According to r2SCAN+rVV10 with HSE06 band edges, Sc2C(0001) on LiF(100) (remark: this method failed a lab check: a barrier's change between two metals on one substrate) has an electron barrier of 3.67 eV and a hole barrier of 8.18 eV. According to r2SCAN+rVV10 with HSE06 band edges, P63/mmc Ru(0001) on P42/mnm ZnF2(101) (remark: this method failed a lab check: a barrier's change between two metals on one substrate) has an electron barrier of 2.02 eV and a hole barrier of 4.14 eV. At the r2SCAN with HSE06 band edges level, Ru on BAs(110) (remark: this method failed a lab check: a barrier's change between two contacts on one III–V crystal; this method failed a lab check: a barrier's change between two nitrides or other such compounds on Si or Ge) shows an electron barrier of 1.26 eV and a hole barrier of 0.497 eV. At the r2SCAN+rVV10 with HSE06 band edges level, P63/mmc Ta2GaC(0001) on I41/a CaZnF4(101) (remark: this method failed a lab check: a barrier's change between two metals on one substrate) shows an electron barrier of 1.59 eV and a hole barrier of 6.23 eV. According to r2SCAN+rVV10 with HSE06 band edges, ScB12(100) on RbI(100) (remark: this method failed a lab check: a barrier's change between two metals on one substrate) has an electron barrier of 1.55 eV and a hole barrier of 3.06 eV. At the r2SCAN with HSE06 band edges level, a Mo contact on Si(001) shows an electron barrier of 0.436 eV and a hole barrier of 0.683 eV. In experiments on Mo on Si, the Schottky barrier for electrons is 0.67 eV (n-type, approximate) and the Schottky barrier for holes is 0.42 eV (p-type Si). According to r2SCAN+rVV10 with HSE06 band edges, Fm-3m Al(111) on Pnnm CaBr2(110) (remark: this method failed a lab check: a barrier's change between two metals on one substrate) has an electron barrier of 1.63 eV and a hole barrier of 4.25 eV. At the r2SCAN+rVV10 with HSE06 band edges level, Au(111) on Li2Te(111) (remark: this method failed a lab check: a barrier's change between two metals on one substrate) shows an electron barrier of 1.52 eV and a hole barrier of 1.40 eV. At the r2SCAN+rVV10 with HSE06 band edges level, 1L-WSSe (Se side down) supported on HfN(100) (remark: this method failed a lab check: a barrier's change between two contacts, against spectra) shows an electron barrier of 0.349 eV and a hole barrier of 1.58 eV. According to r2SCAN with HSE06 band edges, Au on CdTe(001) (remark: this method failed a lab check: a barrier's change between two contacts on one III–V crystal; this method failed a lab check: a barrier's change between two nitrides or other such compounds on Si or Ge) has an electron barrier of 0.428 eV and a hole barrier of 0.815 eV. Experiment gives Au on CdTe a Schottky barrier for electrons of 0.9 eV (single crystal, n-type, clean cleaved surface, approximate) and a Schottky barrier for holes of 0.6 eV (p-type). According to r2SCAN+rVV10 with HSE06 band edges, 1L-WSSe (Se side down) supported on TiN(100) (remark: this method failed a lab check: a barrier's change between two contacts, against spectra) has an electron barrier of 0.278 eV and a hole barrier of 1.65 eV. According to r2SCAN+rVV10 with HSE06 band edges, BaAg5(0001) on SrCl2(111) (remark: this method failed a lab check: a barrier's change between two metals on one substrate) has an electron barrier of 2.29 eV and a hole barrier of 4.35 eV. At the r2SCAN+rVV10 with HSE06 band edges level, P42/mnm IrO2(100) on F-43m GaN(110) (remark: this method failed a lab check: a barrier's change between two metals on one substrate) shows an electron barrier of 1.48 eV and a hole barrier of 1.52 eV. According to r2SCAN+rVV10 with HSE06 band edges, V3Sn(110) on SrTiO3(110) (remark: this method failed a lab check: a barrier's change between two metals on one substrate) has an electron barrier of 0.0881 eV and a hole barrier of 3.25 eV. According to r2SCAN+rVV10 with HSE06 band edges, P42/mnm IrO2(100) on P21/c Ca3WO6(010) (remark: this method failed a lab check: a barrier's change between two metals on one substrate) has an electron barrier of 1.32 eV and a hole barrier of 3.30 eV. At the r2SCAN+rVV10 with HSE06 band edges level, HfB2(0001) on K2Se(111) (remark: this method failed a lab check: a barrier's change between two metals on one substrate) shows an electron barrier of 2.52 eV and a hole barrier of 0.442 eV. According to r2SCAN with HSE06 band edges, a Ca contact on BP(110) (remark: this method failed a lab check: a barrier's change between two contacts on one III–V crystal; this method failed a lab check: a barrier's change between two nitrides or other such compounds on Si or Ge) has an electron barrier of 1.29 eV and a hole barrier of 0.653 eV. At the r2SCAN+rVV10 with HSE06 band edges level, Pm-3m TaIr3(110) on P63/mmc BN(0001) (remark: this method failed a lab check: a barrier's change between two metals on one substrate) shows an electron barrier of 2.33 eV and a hole barrier of 3.19 eV. According to r2SCAN+rVV10 with HSE06 band edges, Mo(110) on CaTiO3(100) (orthorhombic perovskite structure) has an electron barrier of 0.102 eV. According to r2SCAN+rVV10 with HSE06 band edges, TaN(10-11) (P-62m) on cubic ZnS(110) (remark: this method failed a lab check: a barrier's change between two metals on one substrate) has an electron barrier of 0.994 eV and a hole barrier of 2.41 eV. According to r2SCAN with HSE06 band edges, a Zr contact on Ge(111) has an electron barrier of 0.486 eV and a hole barrier of 0.166 eV. According to r2SCAN+rVV10 with HSE06 band edges, Rh(001) on ZrO2(210) (polar orthorhombic hafnia structure) has an electron barrier of 2.29 eV. According to r2SCAN with HSE06 band edges, ScSi on ZnS(001) (remark: this method failed a lab check: a barrier's change between two contacts on one III–V crystal; this method failed a lab check: a barrier's change between two nitrides or other such compounds on Si or Ge) has an electron barrier of 1.09 eV and a hole barrier of 2.27 eV. According to r2SCAN+rVV10 with HSE06 band edges, PtSe2(0001) on Sc2O3(110) (remark: this method failed a lab check: a barrier's change between two metals on one substrate) has an electron barrier of 3.62 eV and a hole barrier of 2.07 eV.